{"compound": "bare buckled-dimer Si(100), p(2×2) cell, following hydrogen adsorption to 1.7 × 10¹⁴ cm⁻²", "system": "1.18 nm² cell", "method": "r2SCAN+rVV10", "no. of broken back bonds (whole cell)": 0.0}
{"compound": "amorphous HfO2 with F (rearranged, 5.0 HF adsorbed per nm²)", "system": "1.20 nm² cell", "method": "r2SCAN+rVV10", "remark": "a rebuilt layer, which a real surface needn't reach; one patch of a glass that a learned potential made", "no. of broken back bonds (whole cell)": 9}
{"compound": "a rearranged form of amorphous SiO2 with F, after adsorbing 5.5 HF per nm²", "system": "1.45 nm² cell", "method": "r2SCAN+rVV10", "remark": "a rebuilt layer, which a real surface needn't reach; one patch of a glass that a learned potential made", "no. of broken back bonds (whole cell)": 9}
{"compound": "F-covered Al(111) at a coverage of 3.6 F atoms/nm², starting from the clean surface", "system": "0.83 nm² cell", "method": "r2SCAN+rVV10", "remark": "a rebuilt layer, which a real surface needn't reach", "no. of broken back bonds (whole cell)": 7}